- Mg2TeS in R3m: r2SCAN+rVV10 κ$_{L}$ along a at room temperature (BTE, r2SCAN) 12.80 W/m·K, component of the lattice thermal conductivity tensor along b at room temperature (DFT-r2SCAN, BTE) 12.80 W/m·K, c-axis lattice thermal conductivity at room temperature from the Boltzmann transport equation with r2SCAN 8.47 W/m·K, phonon MFP at 50% of cumulative κ$_{L}$ at room temperature from the Boltzmann transport equation with r2SCAN 53.1 nm, lattice contribution to the thermal conductivity at room temperature (directional average, single isotope per element, r2SCAN + BTE) 11.98 W/m·K, four-phonon contribution to the total scattering rate of heat-carrying phonons at room temperature (BTE, r2SCAN) 14.6 %
- P4S5 in P21: r2SCAN+rVV10 compression modulus 12 GPa
- Si$_{2}$Ta$_{3}$(111) surface in P4/mbm: r²SCAN surface energy per unit area 2.29 J m-2
- AsMnNi$_{6}$(100) surface in P4/mmm: r2SCAN+rVV10 workfunction 4.58 eV
- C$_{2}$CoLi$_{2}$O$_{6}$ in Fdd2: r2SCAN+U formation enthalpy -1.79 eV atom⁻¹
- ScAlGe in Cmcm: r²SCAN ratio of the second-largest to the largest principal plasma energy 0.86, solar absorptance α$_{s}$ (flat surface) 45 %, visible light transmittance of a film 10 nm thick 20 %, negative of the ratio of the real to the imaginary part of the permittivity at 532 nm 0.00, spectral reflectance at 532 nm 53 %, reflectance difference between polarizations at 532 nm 2 points
- Cr23C6-type Al$_{3}$B$_{6}$Co$_{20}$: r²SCAN magnetization M 0.80 μB/atom; vs lab value: saturation moment per atom = 0.41 μB (Cr23C6 type)
- NiSn$_{3}$Y$_{3}$ in Imm2: r2SCAN+rVV10 shear modulus 33 GPa, modulus of elasticity 87 GPa